Simulation summary

| compound | symmetry | theory | mass density [g cm⁻³] | formation energy with respect to competing phases [meV atom⁻¹] | crystal binding energy relative to isolated atoms [eV per atom] | DOS(EF) [per eV per atom] |
|---|---|---|---|---|---|---|
| tetragonal RbNb2W13Bi2 | P4/nmm | r2SCAN+rVV10 | 13.75 | 104 | 7.14 | 0.62 |